Tersoff (force field) run on zinc-blende SiGe (F-43m) finished: ΔH_mix from the Fd-3m end members Ge and Si = 8.959 meV atom⁻¹
LDA run on ordered Si0.875Ge0.125 (P-43m) (remark: doubtful: it includes the strain energy of another functional's geometry) finished: ΔH_mix from the Fd-3m end members Ge and Si = 4.565 meV atom⁻¹
B3LYP run on ordered Si0.125Ge0.875 (P-43m) (remark: doubtful: it includes the strain energy of another functional's geometry) finished: ΔH_mix from the Fd-3m end members Ge and Si = 9.291 meV atom⁻¹
PBE0 run on ordered Si0.375Ge0.625 (P-43m) (remark: doubtful: it includes the strain energy of another functional's geometry) finished: ΔH_mix from the Fd-3m end members Ge and Si = 15.51 meV atom⁻¹